First-principles data

## Sr₃P₂O [P4/mbm, no. 127]
DFT-r2SCAN results
energy of formation: -1.80 eV per atom

## SnF₃ [C2/c, no. 15]
DFT-HSE06 results
computed least direct gap: 4.95 eV
computed band gap with spin-orbit coupling: 4.94 eV

## BiPtSe [P213]
DFT-PBEsol results
net moment: 0.00 μB per atom

## Ta3W8N16 [P-3m1], no spin
DFT-r2SCAN results
density: 12.03 g/cm³
cohesive energy: 6.47 eV/atom
states at Fermi level: 0.43 per eV per atom

## CaGe₂O₅ [Pbca, no. 61]
DFT-r2SCAN results
computed band gap: 4.03 eV

## GaAl₃O₆ [Pna2₁, no. 33], Cl interstitial
the study of a defect (r2SCAN, against HSE06's band edges) results
defect's formation energy in mid-gap, under the growth that favours it: 7.86 eV
mid-gap cost of interstitial Cl from its element: 6.66 eV

## Ba₇Ca₈SnO₁₆ [Pmn2₁, no. 31]
r2SCAN0 results
computed least direct gap: 3.88 eV
density: 4.97 g/cm³
energy above competing phases: 141 meV/atom

## LiPa₂TaO₈(212) surface [P4̄2m, no. 111]
DFT-r2SCAN results
surface energy: 1.02 J/m²

## NiFeTh3N5 [C2/m], (510) surface
r2SCAN+rVV10 results
work function: 3.43 eV

## SbP₈ [P1̄, no. 2]
r2SCAN+rVV10 results
net moment: 0.00 μB per atom

## KCl [F4̄3m, no. 216]
r2SCAN+rVV10 results
energy of formation: -2.11 eV per atom
observed: KCl (cubic, Fm-3m): formation enthalpy = -436.7 kJ/mol, or -2.263 eV/atom

## Ba₃La₁₃Bi₁₂ [R3, no. 146]
r2SCAN+rVV10 results
largest atomic moment: 0.32 μB
magnetisation: 0.10 T
size of the spin polarisation at Fermi level: 59 %
lead of parallel spins over the best other order: 22 meV per magnetic atom

## Rb₂Zn₃Se₄(001) surface [Ibam, no. 72]
DFT-r2SCAN results
ionization potential: 2.82 eV

## chalcopyrite LiInTe2 [I-42d]
DFT-HSE06 results
computed least direct gap: 2.30 eV
computed band gap with spin-orbit coupling: 2.01 eV
observed: band gap = 1.5 eV (tetragonal, direct)

## GaAl₆Sb₇ [R3, no. 146], H interstitial
the study of a defect (r2SCAN+rVV10, against HSE06's band edges) results
defect's formation energy in mid-gap, under the growth that favours it: 1.65 eV

## Fe₂GeB₂ [Cmmm, no. 65]
DFT-r2SCAN results
energy of formation: 0.08 eV per atom

## Ag₈MnGa₆GeO₈S₈ [P1, no. 1]
r2SCANh results
remark: the magnetic order is undecided
largest atomic moment: 4.06 μB
magnetisation: 0.10 T
lead of parallel spins over the best other order: 0.0 meV per magnetic atom

## GdBi₅Ge₆Te₁₅(21̄1̄3) surface [P31m, no. 157]
r2SCAN+rVV10 results
surface energy: 0.39 J/m²

## Mo₃Co₂Si₃ [P6₃/mcm, no. 193]
DFT-r2SCAN results
net moment: 0.23 μB per atom

## CuNb₃O₈(001) surface [P2₁/c, no. 14], on: cation
DFT-r2SCAN results
remark: with the H2O split
adsorption energy of H2O on a metal or metalloid ion: -1.23 eV
adsorption energy of CO on a metal or metalloid ion less that of H2O: 0.08 eV

## ZrNiSi [Pnma, no. 62], He interstitial
DFT-r2SCAN results
binding energy of one added He atom: -3.17 eV
volume that one added He atom takes up: 5.5 Å³
change of the cell's net moment with one He atom added: 0.00 μB

## MnRhPdGa [P21/m], (001) surface
DFT-r2SCAN results
surface energy: 1.39 J/m²

## Ho2O2Te [I4/mmm], (001) surface, against: TiO2
r2SCAN+rVV10 results
remark: 4f levels left out
semilocal ionisation energy: 6.22 eV
semilocal electron affinity: 4.87 eV

## ThCu₄Cd(110) surface [F4̄3m, no. 216]
DFT-r2SCAN results
surface energy: 1.53 J/m²